Simulation summary

When Br_Se (site 4 of 4) in aluminum monoselenide (AlSe) (P6₃mc) (on 1 of 24 sublattice sites) is calculated with BEEF-vdW (remark: doubtful: it includes the strain energy of another functional's geometry), the ΔE_sub is 1.27 eV.

When Cd_Ga (next to 1 As and 3 P) in Ga₃P₂As (P6₃mc) (on 1 of 24 sublattice sites) is calculated with r2SCAN+D3(BJ)-ATM, the ΔE_sub is 1.46 eV.

We ran GGA-PBEsol on Cl substituting for O (site 4 of 4) in Ba3Sn2O7 (Cmmm) (1 in 14) and found that its ΔE_sub is 0.70 eV.

When La_Ca in Ca₂NbNi₃As₄ (C222) (on 1 of 6 sublattice sites) is calculated with r2SCAN+SOC (remark: doubtful: it includes the strain energy of another functional's geometry), the ΔE_sub is -0.71 eV.

When Ga_B in TaAlB (C2/c) (on 1 of 10 sublattice sites) is calculated with r2SCAN+SOC (remark: doubtful: it includes the strain energy of another functional's geometry), the ΔE_sub is 2.81 eV.

We ran MACE-MPA-0 (machine-learned potential) on In_Ga in LaPd₂Ga (R3̄m) (on 1 of 8 sublattice sites) and found that its ΔE_sub is 0.33 eV.

When La_Ba in BaAg₂Sb₂ (Cmme) (on 1 of 6 sublattice sites) is calculated with PET-OMat-S (machine-learned potential), the ΔE_sub is 0.24 eV.

We ran GGA-PBEsol on Li substituting for Cu (8-fold site) in Ca2MgCu3Sn4 (C222) (1 in 9) and found that its ΔE_sub is -0.51 eV.

We ran GGA-PBEsol on Mn_Cr (site 1 of 3) in Cr₃HfTi₂N₆ (P3m1) (on 1 of 12 sublattice sites) and found that its ΔE_sub is 0.56 eV.

We ran r2SCAN meta-GGA on Co substituting for Ni (5-fold site) in La2Ni3ZnSi4 (C222) (1 in 9) and found that its ΔE_sub is 0.50 eV.

We ran HSE06 hybrid DFT on Ca substituting for Ti in tetragonal SrTiO3 (I4/mcm) (1 in 8) and found that its ΔE_sub is 8.50 eV.

When Cd_Zn (4-fold site) in Zn₂HfO₄ (Imma) (on 1 of 8 sublattice sites) is calculated with HSE06 hybrid DFT (remark: doubtful: it includes the strain energy of another functional's geometry), the ΔE_sub is 0.86 eV.

We ran HSE06 hybrid DFT on Zr_Hf in HfNi₂Si₂ (P4/nmm) (on 1 of 8 sublattice sites) (remark: doubtful: it relaxed to a cell whose proportions differ from the given one's by over 8%) and found that its ΔE_sub is -0.37 eV.

We ran PET-OMat-S (machine-learned potential) on Ta_Zn in ordered chalcopyrite zinc tin phosphide (on 1 of 8 sublattice sites) and found that its ΔE_sub is 1.77 eV.

We ran r2SCAN+SOC on Al_Mg in Ca₄MgAu (F4̄3m) (on 1 of 4 sublattice sites) and found that its ΔE_sub is -0.26 eV.

When In substituting for Tl in SrTl2O2 (R-3m) (1 in 14) is calculated with r2SCAN+D3(BJ), the ΔE_sub is -0.11 eV.